According to DFT-PBEsol, the (101) surface of PdPb2 [I4/mcm] (4.4 Å film) has a mean distance to the nearest neighbour of 2.783 Å, a distance between the film's outermost nuclei of 3.035 Å and a shortest distance between two atoms of 2.768 Å. At the DFT-PBE level, a 2D form of MoW2Te2SSe3 shows a mean distance to the nearest neighbour of 2.542 Å, a height between the outermost atoms of 3.880 Å, a lattice constant a of 3.369 Å, a lattice constant b of 17.41 Å, a mean distance from S to its 3 nearest neighbours of 2.421 Å and a mean distance from Te to its 3 nearest neighbours of 2.731 Å. According to DFT-PBEsol, the WGeSi(110) surface [#107] (t_film = 6.9 Å) has a mean distance to the nearest neighbour of 2.541 Å, a distance between the film's outermost nuclei of 5.023 Å and a shortest distance between two atoms of 2.485 Å. At the DFT-PBEsol level, a slab model of the (10-10) surface of ZrN (about 8 Å thick, with hafnium in place of the outermost zirconium) shows a mean distance to the nearest neighbour of 2.211 Å, a height between the outermost atoms of 6.814 Å and a distance from a replaced site to the nearest atom of the rest of the film of 2.165 Å. At the DFT-PBE level, the cubic SrF2(311) surface (t_film = 10.6 Å) shows a mean distance to the nearest neighbour of 2.387 Å, a distance between the film's outermost nuclei of 9.539 Å and a shortest distance between two atoms of 2.270 Å. According to DFT-PBEsol, the ordered AlP0.25As0.5Sb0.25(11-20) surface [#160] (t_film = 10.2 Å) has a mean distance to the nearest neighbour of 2.436 Å, a distance between the film's outermost nuclei of 9.296 Å and a shortest distance between two atoms of 2.316 Å. At the DFT-PBEsol level, the Sn2CuAu(11-20) surface [#164] (t_film = 6.3 Å) shows a mean distance to the nearest neighbour of 2.648 Å, a distance between the film's outermost nuclei of 4.228 Å and a shortest distance between two atoms of 2.607 Å. According to DFT-PBEsol, the B1 BaSe(001) surface (t_film = 9.8 Å) has a mean distance to the nearest neighbour of 3.241 Å, a distance between the film's outermost nuclei of 6.522 Å and a shortest distance between two atoms of 3.221 Å. According to DFT-PBEsol, the CoBe(110) surface [#221] (t_film = 10.9 Å) has a mean distance to the nearest neighbour of 2.205 Å, a distance between the film's outermost nuclei of 9.116 Å and a shortest distance between two atoms of 2.190 Å. According to DFT-PBE, the PbSiGe2(11-20) surface [#160] (t_film = 8.5 Å) has a mean distance to the nearest neighbour of 2.515 Å, a distance between the film's outermost nuclei of 7.699 Å and a shortest distance between two atoms of 2.419 Å. According to DFT (LDA), the (110) surface of ZrSnS4 [Imma] (10.2 Å film) has a mean distance to the nearest neighbour of 2.438 Å, a distance between the film's outermost nuclei of 8.569 Å and a shortest distance between two atoms of 2.387 Å. At the rev-vdW-DF2 level, a 2D form of rhombohedral BN (3 layers thick) shows a mean distance to the nearest neighbour of 1.450 Å, a height between the outermost atoms of 6.580 Å and a mean spacing of the layers of 3.289 Å. At the DFT-PBE level, the (11-20) surface of Co2NiSi6 [P-3m1] (7.6 Å film) shows a mean distance to the nearest neighbour of 2.314 Å, a distance between the film's outermost nuclei of 5.867 Å and a shortest distance between two atoms of 2.276 Å. At the DFT-PBEsol level, the (010) surface of Ta2O5 [Cmmm] (13.0 Å film) shows a mean distance to the nearest neighbour of 1.930 Å, a distance between the film's outermost nuclei of 11.02 Å and a shortest distance between two atoms of 1.881 Å. At the rev-vdW-DF2 level, a sheet of VCrO2Cl2 [Pmm2] (1 layer) shows a mean distance to the nearest neighbour of 2.091 Å, a height between the outermost atoms of 5.143 Å, a lattice constant a of 3.235 Å and a lattice constant b of 3.812 Å. At the DFT-PBEsol level, the NaCl-type KI(001) surface (t_film = 10.5 Å) shows a mean distance to the nearest neighbour of 3.474 Å, a distance between the film's outermost nuclei of 7.059 Å and a shortest distance between two atoms of 3.452 Å. According to r²SCAN+D3(BJ), a 2D form of CrSiTe3 [#148] (2 layers thick) has a mean distance to the nearest neighbour of 2.520 Å, a height between the outermost atoms of 10.44 Å and a mean spacing of the layers of 6.971 Å. According to DFT-PBEsol, the (110) surface of Co2Ag [I4/mmm] (3.8 Å film) has a mean distance to the nearest neighbour of 2.377 Å, a distance between the film's outermost nuclei of 2.068 Å and a shortest distance between two atoms of 2.200 Å. According to DFT-PBEsol, the (010) surface of In2AlPSb2 [Cm] (8.8 Å film) has a mean distance to the nearest neighbour of 2.520 Å, a distance between the film's outermost nuclei of 7.374 Å and a shortest distance between two atoms of 2.318 Å. According to DFT-PBEsol, the Cd2HgS2Se(11-20) surface [#156] (t_film = 8.4 Å) has a mean distance to the nearest neighbour of 2.499 Å, a distance between the film's outermost nuclei of 7.112 Å and a shortest distance between two atoms of 2.452 Å. According to DFT-PBEsol, a (010) film of Cd2SnO4 (about 10 Å thick, with Mg for the outermost Cd) has a mean distance to the nearest neighbour of 2.051 Å, a height between the outermost atoms of 8.216 Å and a distance from a replaced site to the nearest atom of the rest of the film of 1.917 Å. At the DFT-PBE level, a (001) film of Cu (about 11 Å thick, with Pd for the outermost Cu) shows a mean distance to the nearest neighbour of 2.568 Å, a height between the outermost atoms of 9.308 Å and a distance from a replaced site to the nearest atom of the rest of the film of 2.665 Å. At the DFT-r2SCAN level, the Mg2Ge3O8(100) surface [#12] (t_film = 9.7 Å) shows a mean distance to the nearest neighbour of 1.883 Å, a distance between the film's outermost nuclei of 7.889 Å and a shortest distance between two atoms of 1.854 Å. At the DFT-PBEsol level, the Zr2HfN3(10-10) surface [#164] (t_film = 8.3 Å) shows a mean distance to the nearest neighbour of 2.140 Å, a distance between the film's outermost nuclei of 7.036 Å and a shortest distance between two atoms of 2.020 Å. At the DFT-PBEsol level, the PdSeS(001) surface [#14] (t_film = 5.7 Å) shows a mean distance to the nearest neighbour of 2.258 Å, a distance between the film's outermost nuclei of 3.782 Å and a shortest distance between two atoms of 2.001 Å. At the DFT-PBE level, the rutile GeO2(110) surface (t_film = 15.9 Å) shows a mean distance to the nearest neighbour of 1.876 Å, a distance between the film's outermost nuclei of 15.24 Å and a shortest distance between two atoms of 1.816 Å. According to DFT-PBEsol, a slab model of the (001) surface of AuSr2C (about 10 Å thick, with mercury in place of the outermost gold) has a mean distance to the nearest neighbour of 2.696 Å, a height between the outermost atoms of 7.846 Å and a distance from a replaced site to the nearest atom of the rest of the film of 2.924 Å. At the DFT-PBEsol level, the Nowotny–Juza ZnLiN(110) surface (t_film = 6.9 Å) shows a mean distance to the nearest neighbour of 1.982 Å, a distance between the film's outermost nuclei of 7.114 Å and a shortest distance between two atoms of 1.942 Å. At the DFT-PBEsol level, the PtCoSi2(001) surface [#4] (t_film = 14.1 Å) shows a mean distance to the nearest neighbour of 2.341 Å, a distance between the film's outermost nuclei of 13.19 Å and a shortest distance between two atoms of 2.247 Å. At the DFT-PBEsol level, the L10 NiCo(110) surface (t_film = 6.9 Å) shows a mean distance to the nearest neighbour of 2.367 Å, a distance between the film's outermost nuclei of 5.046 Å and a shortest distance between two atoms of 2.353 Å. According to rev-vdW-DF2, a sheet of Pd2TeSe3 [P21] (1 layer) has a mean distance to the nearest neighbour of 2.475 Å, a height between the outermost atoms of 1.788 Å, a lattice constant a of 5.752 Å and a lattice constant b of 6.001 Å. According to DFT-PBEsol, the delta-WN(11-20) surface (t_film = 4.3 Å) has a mean distance to the nearest neighbour of 2.095 Å, a distance between the film's outermost nuclei of 2.677 Å and a shortest distance between two atoms of 2.070 Å.